Calculations on the reaction Rh(MeCp)* → Rh* + (MeCp)* on Rh(100) with harmonic transition-state theory on rev-vdW-DF2 (remark: this method missed its lab check on barriers) yield a log10 of the backward rate constant in s⁻¹ (300 °C, per site at unit coverages) of 9.4. Calculations on the reaction Ru(C6H6)* → Ru(cyclo[CCHCHCHCHCH])* + H* on Ru(0001) with harmonic transition-state theory on RPBE//rev-vdW-DF2 (remark: an adsorbate's ring lies on the surface, and has nearly left its metal) yield a log10 of the backward rate constant in s⁻¹ (300 °C, per site at unit coverages) of 6.2. With harmonic transition-state theory on rev-vdW-DF2, we obtain for CH3CH2I(a) → CH2CH2I(a) + H(a) on the Mo(110) surface with a preadsorbed chlorine density of 8.9 atoms/nm² (1.12 nm² cell) (remark: this method missed its lab check on clean surfaces' barriers; the layer rearranges into a higher form than its reference, and a lower one may exist; the barrier may be too high, as the path starts above the reactants' lowest state) a log10 of the backward rate constant in s⁻¹ (300 °C, per site at unit coverages) of 9.1. With harmonic transition-state theory on rev-vdW-DF2, we obtain for the reaction Si2H6* → 2 SiH3* on Co/Si-terminated CoSi(100) precovered with 0.6 iPr-dad per nm² (1.56 nm² cell, iPr-dad: 1,4-diisopropyl-1,4-diazabutadiene) (remark: this method missed its lab check on clean surfaces' barriers) a log10 of the backward rate constant in s⁻¹ (300 °C, per site at unit coverages) of 2.4 and a log10 of the reaction probability per collision from the gas (300 °C, if the layer doesn't block it) of 0.0. Calculations on the decomposition of SiH4* to SiH3* + H* over Ni/Si-terminated NiSi(111) in the presence of coadsorbed CH2CHCH2 (1.7 nm⁻²) (1.16 nm² cell) with harmonic transition-state theory on rev-vdW-DF2 (remark: this method missed its lab check on clean surfaces' barriers) yield a log10 of the backward rate constant in s⁻¹ (300 °C, per site at unit coverages) of 1.0 and a log10 of the reaction probability per collision from the gas (300 °C, if the layer doesn't block it) of -1.4.